Calculated properties

We ran DFT-PBEsol on PbSi4O9 (P-6c2) and found that its C$_{13}$ is 100.8 GPa, its C$_{33}$ is 308.1 GPa, its C$_{44}$ is 31.89 GPa, its ν$_{VRH}$ is 0.335, its v$_L$ (polycrystal) is 6.847 km/s and its aggregate shear-wave velocity V$_S$ is 3.414 km/s. When MnMoVGe (No. 216) is calculated with DFT-PBEsol (remark: not the ground state), the calculated energy gap is 0.0 eV. We ran revTPSS on PbSr$_2$O$_4$ (No. 139) and found that its hole effective mass (harmonic mean over directions) is 1.428 m0. When Cd$_2$BeSSe$_2$ (No. 8) is calculated with DFT-PBEsol (remark: doubtful), the static k value is 10.